{"formula": "IrCo2CuAl2", "sg": "No. 115", "xc": "MACE-MPA-0 (machine-learned potential)", "remark": "not the ground state", "E_form [eV atom⁻¹]": 0.05}
{"formula": "MgZnGe2O6", "sg": "No. 8", "xc": "DFT (PBEsol)", "E_form [eV atom⁻¹]": -1.77}
{"formula": "HgSnSe2", "sg": "R-3m", "xc": "r2SCAN+rVV10", "remark": "doubtful: it includes the strain energy of another functional's geometry", "E_form [eV atom⁻¹]": -0.29}
{"formula": "Li6NAs", "sg": "No. 187", "xc": "SCAN", "remark": "doubtful: it includes the strain energy of another functional's geometry", "E_form [eV atom⁻¹]": -0.52}
{"formula": "Mg3La3TlGa2", "sg": "No. 174", "xc": "r2SCAN meta-GGA", "remark": "doubtful: it includes the strain energy of another functional's geometry", "E_form [eV atom⁻¹]": -0.52}
{"formula": "SnGe2O6", "sg": "No. 5", "xc": "SevenNet-l3i5 (machine-learned potential)", "E_form [eV atom⁻¹]": -1.52}
{"formula": "ScInAl2O6", "sg": "R3", "xc": "DFT (PBEsol)", "E_form [eV atom⁻¹]": -2.86}
{"formula": "HfNbB2", "sg": "No. 31", "xc": "DFT (PBEsol)", "E_form [eV atom⁻¹]": -0.82}